## wurtzite ZnO in P63mc, C on O's site, charge +1, spin 3/2, about C3v symmetry, nucleus: O with 4 Zn at 1.94 to 1.99 Å, 3.22 Å from the atom with the most spin, mean of 3 alike
HSE06 results
remark: this charge is never the stable one
oxygen-17 hyperfine interaction tensor eigenvalue closest to zero: -1.33 MHz
intermediate-magnitude principal value of the ¹⁷O hyperfine tensor: -1.45 MHz
¹⁷O principal hyperfine coupling constant (largest in magnitude): -9.65 MHz
core-polarisation term of the isotropic ¹⁷O HFCC: 2.13 MHz

## bare RuAl (110) substrate, O atom (in C5MoO5; bonded to C and Mo) of reacted Mo(CO)6 (split into C5MoO5 (on Al and Ru) and CO (on Al and Ru)), adsorbate coverage of 1.00 per nm²
r²SCAN ΔSCF on r²SCAN+rVV10 geometries results
remark: its lab check passed, but had no case like this; other products may be lower
O 1s core-level binding energy relative to E$_F$ (calibrated against one experimental peak): 530.98 eV

## adsorbed layer of O atoms on Si-terminated NiSi$_2$(111), lateral cell area: 1.15 nm²
rev-vdW-DF2 results
remark: the surface itself rearranges; at best metastable in rev-vdW-DF2; lies above a mixture of thinner and denser layers in rev-vdW-DF2; may be far too high, as forms that rebuild the surface were set aside
surface work function at 12.2 adsorbates/nm²: 6.51 eV
mean Bader charge per adsorbate at 12.2 per nm²: -1.44 e

## initially clean Ru(0001) after adsorption of 15.9 N atoms per nm², reaction 1/2 N2(g) → N(surface), A = 0.76 nm² per surface cell
rev-vdW-DF2//r²SCAN+rVV10 results
remark: r2SCAN+rVV10 missed its lab check; a rebuilt layer, which a real surface needn't reach
mean reaction energy between zero coverage and this coverage: -0.09 eV
mean differential reaction energy over the coverage step from 11.9 per nm² to this coverage: 0.52 eV